- amorphous Al2O3 with 7.2 OH/nm², reaction [C2H2N3]H* + MoCl5 → [C2H2N3]MoCl4* + HCl at a full inhibitor layer of 1,2,4-triazole (bound by triazole + OH* → C2H2N3* + H2O; 2.7 per nm²), less one molecule per cell,, 1.11 nm² cell, gas at 10 Pa: transition-state theory on r2SCAN+rVV10 (remark: not checked against measurements; an unconfirmed saddle; one patch of a glass that a learned potential made; the slab has a lower form; with estimated vibrations) log10 of the net rate per site in s⁻¹, ignoring competing reactions (250 °C) -16.5, log10 of the net rate per site in s⁻¹, ignoring competing reactions (400 °C) -11.0, log10 of the net rate per site in s⁻¹, ignoring competing reactions (550 °C) -9.2
- amorphous HfO2 with 6.7 OH/nm², reaction O-H* + Hf(MeCp)2Me(OMe) → O-Hf(MeCp)2(OMe)* + CH4 (Hf(MeCp)2Me(OMe) = methoxo(methyl)bis(methylcyclopentadienyl)hafnium) at a full inhibitor layer of bis(dimethylamino)dimethylsilane (bound by SiMe2(NMe2)2 + H* → SiC4H12N* + C2H7N; 1.7 per nm²), 1.19 nm² cell, gas at 10 Pa: transition-state theory on HSE06-D3(BJ)//r2SCAN+rVV10 (remark: not checked against measurements; a surface atom is drawn up, over an unknown barrier; an unconfirmed saddle; one patch of a glass that a learned potential made; the separated products may be too high; with estimated vibrations) log10 of the net rate per site in s⁻¹, ignoring competing reactions (150 °C) -21.9, log10 of the net rate per site in s⁻¹, ignoring competing reactions (250 °C) -18.7, log10 of the net rate per site in s⁻¹, ignoring competing reactions (350 °C) -16.5
- methylated amorphous SiO2 with 2.8 × 10¹⁴ Si-CH3/cm² and 1.4 × 10¹⁴ OH/cm² (SiOCH model), reaction C-H* + RuO4 → C-(RuO4·H)* at a full inhibitor layer of butyltrihydroxysilane (bound by Si(nBu)(OH)3 → SiC4H11O3* + H*; 2.8 per nm²), less one molecule per cell,, 1.45 nm² cell, gas at 10 Pa: transition-state theory on r2SCAN+rVV10 (remark: not checked against measurements; one patch of a glass that a learned potential made; the slab may have a lower form; with estimated vibrations) log10 of the net rate per site in s⁻¹, ignoring competing reactions (150 °C) -5.6, log10 of the net rate per site in s⁻¹, ignoring competing reactions (250 °C) -4.7, log10 of the net rate per site in s⁻¹, ignoring competing reactions (350 °C) -4.3
- bare W(110) surface, reaction Hf(NEtMe)4 → C12H31HfN4* + H* (by C-H scission; Hf(NEtMe)4 = tetrakis(ethylmethylamido)hafnium) at a full inhibitor layer of butylphosphonic acid (bound by BuPO3H2 → PC4H10O3* + ½ H2; 5.4 per nm²), 1.48 nm² cell, gas at 10 Pa: transition-state theory on r2SCAN+rVV10 (remark: not checked against measurements; from a constrained structure, not a true saddle; the final products' energy is unknown; with estimated vibrations) log10 of the net rate per site in s⁻¹, ignoring competing reactions (150 °C) -89.0, log10 of the net rate per site in s⁻¹, ignoring competing reactions (250 °C) -73.4, log10 of the net rate per site in s⁻¹, ignoring competing reactions (350 °C) -62.8
- amorphous Si3N4, surface groups: 4.3 NH2/nm² + 4.3 NH/nm², reaction [C4H10O3Si]H* + RuO4 → [C4H10O3Si]ORuO2(OH)* at a full inhibitor layer of butyltrihydroxysilane (bound by Si(nBu)(OH)3 + NH2* → SiC4H11O3* + NH3; 3.4 per nm²), less one molecule per cell,, 1.16 nm² cell, gas at 10 Pa: transition-state theory on optB88-vdW//r2SCAN+rVV10 (remark: not checked against measurements; its edge-sharing tetrahedra may be unusually reactive; one patch of a glass that a learned potential made; the reference layer relaxed to a lower form; the slab has a lower form; with estimated vibrations) log10 of the net rate per site in s⁻¹, ignoring competing reactions (150 °C) -3.2, log10 of the net rate per site in s⁻¹, ignoring competing reactions (250 °C) -2.8, log10 of the net rate per site in s⁻¹, ignoring competing reactions (350 °C) -4.1
- TiN(111), with a full layer of O in the places of the next N, and H on one O in three, reaction O-H* + Zr(NMe2)4 → O-Zr(NMe2)3* + HNMe2 (Zr(NMe2)4 = tetrakis(dimethylamido)zirconium), 0.93 nm² cell, gas at 10 Pa: transition-state theory on optB88-vdW//r2SCAN+rVV10 (remark: r2SCAN+rVV10 missed its lab check on sticking probabilities; a lower, reacted state exists; from a constrained structure, not a true saddle; with estimated vibrations) log10 of the net rate per site in s⁻¹, ignoring competing reactions (150 °C) 4.2, log10 of the net rate per site in s⁻¹, ignoring competing reactions (250 °C) 4.1, log10 of the net rate per site in s⁻¹, ignoring competing reactions (350 °C) 4.1, log10 of the net rate per site in s⁻¹, ignoring competing reactions (450 °C) 4.1
- (110)-oriented silicon terminated with one hydrogen per topmost surface atom, reaction Si-H* + SiHCl3 → Si-SiHCl2* + HCl, 1.25 nm² cell, gas at 10 Pa: transition-state theory on rev-vdW-DF2//r2SCAN+rVV10 (remark: this method missed its lab check on sticking probabilities; with estimated vibrations) log10 of the net rate per site in s⁻¹, ignoring competing reactions (150 °C) -25.5, log10 of the net rate per site in s⁻¹, ignoring competing reactions (250 °C) -20.6, log10 of the net rate per site in s⁻¹, ignoring competing reactions (350 °C) -17.3, log10 of the net rate per site in s⁻¹, ignoring competing reactions (450 °C) -14.8
- hydroxylated monoclinic ZrO2(-111), with 4.5 bridging OH per nm², reaction O-H* + hexyne → O-(hexyne·H)* (hexyne = 3-hexyne), 1.33 nm² cell, gas at 10 Pa: transition-state theory on r2SCAN+rVV10 (remark: this method missed its lab check on sticking probabilities; a lower path may exist; the product can fall back, so it assumes a further step that takes 1 s) log10 of the net rate per site in s⁻¹, ignoring competing reactions (150 °C) -5.3, log10 of the net rate per site in s⁻¹, ignoring competing reactions (250 °C) -4.6, log10 of the net rate per site in s⁻¹, ignoring competing reactions (350 °C) -5.8, log10 of the net rate per site in s⁻¹, ignoring competing reactions (450 °C) -7.0
- bare Ru(0001), reaction Hf(NMe2)4 → C8H23HfN4* + H* (by C-H scission; Hf(NMe2)4 = tetrakis(dimethylamido)hafnium) at a full inhibitor layer of trichloro(propyl)silane (bound by Si(nPr)Cl3 → SiC3H7Cl* + 2 Cl*; 1.3 per nm²), less one molecule per cell,, 1.57 nm² cell, gas at 10 Pa: transition-state theory on r2SCAN+rVV10 (remark: not checked against measurements; the inhibitors move aside, over an unknown barrier; with estimated vibrations) log10 of the net rate per site in s⁻¹, ignoring competing reactions (150 °C) 4.1, log10 of the net rate per site in s⁻¹, ignoring competing reactions (250 °C) 4.1, log10 of the net rate per site in s⁻¹, ignoring competing reactions (350 °C) 4.0
- bare Mo(110) surface, reaction [C6H17N2Si]* + Ru(EtCp)2 → EtCp* + [C6H17N2Si]Ru(EtCp)* (Ru(EtCp)2 = bis(ethylcyclopentadienyl)ruthenium) at a full inhibitor layer of bis(dimethylamino)dimethylsilane (bound by SiMe2(NMe2)2 → SiC6H17N2* + ½ H2; 2.0 per nm²), 1.54 nm² cell, gas at 10 Pa: transition-state theory on rev-vdW-DF2//r2SCAN+rVV10 (remark: not checked against measurements; from a constrained structure, not a true saddle; the final products' energy is unknown; with estimated vibrations) log10 of the net rate per site in s⁻¹, ignoring competing reactions (150 °C) -54.9, log10 of the net rate per site in s⁻¹, ignoring competing reactions (250 °C) -44.7, log10 of the net rate per site in s⁻¹, ignoring competing reactions (350 °C) -37.7
- bare Cu(111) surface, reaction Ru(EtCp)2 → Ru(EtCp)* + EtCp* (Ru(EtCp)2 = bis(ethylcyclopentadienyl)ruthenium) at a full inhibitor layer of 1,3-dimethylimidazol-2-ylidene (bound by IMe → C5H7N2* + ½ H2; 3.4 per nm²), 1.48 nm² cell, gas at 10 Pa: transition-state theory on rev-vdW-DF2//r2SCAN+rVV10 (remark: not checked against measurements; a surface atom is drawn up, over an unknown barrier; from a constrained structure, not a true saddle; the final products' energy is unknown; with estimated vibrations) log10 of the net rate per site in s⁻¹, ignoring competing reactions (150 °C) -39.8, log10 of the net rate per site in s⁻¹, ignoring competing reactions (250 °C) -32.3, log10 of the net rate per site in s⁻¹, ignoring competing reactions (350 °C) -27.2
- amorphous Ta2O5 with 4.7 OH/nm², reaction [C5H13O2Si]* + Ru(tmm)(CO)3 → [C5H13O2Si]Ru(tmm)(CO)2* + CO (Ru(tmm)(CO)3 = tricarbonyl(trimethylenemethane)ruthenium) at a full inhibitor layer of trimethoxy(propyl)silane (bound by Si(nPr)(OMe)3 + H* → SiC5H13O2* + CH4O; 1.6 per nm²), less one molecule per cell,, 1.27 nm² cell, gas at 10 Pa: transition-state theory on rev-vdW-DF2//r2SCAN+rVV10 (remark: not checked against measurements; an unconfirmed saddle; one patch of a glass that a learned potential made; the slab has a lower form; with estimated vibrations) log10 of the net rate per site in s⁻¹, ignoring competing reactions (150 °C) -17.7, log10 of the net rate per site in s⁻¹, ignoring competing reactions (250 °C) -14.5, log10 of the net rate per site in s⁻¹, ignoring competing reactions (350 °C) -12.3